{"formula": "Y3AlN", "sg": "Pm-3m", "case": "(110) surface", "xc": "DFT (r2SCAN)", "E_surf [J m⁻²]": 1.5}
{"formula": "CrO6Tm3 (21-31)", "sg": "R-3", "xc": "DFT (r2SCAN)", "remark": "may be polar", "E_surf [J m⁻²]": 1.6}